We ran DFT (PBE) on In2AlP3 (P3m1) (under uniaxial strain of +1.6% in the [0001] direction) and found that its volume is 25 Å³ per atom.
We ran MACE-MPA-0 (machine-learned potential) on Nb4VC5 (R-3m) (-1% biaxial strain in the (11-20) plane) and found that its volume is 11 Å³ per atom.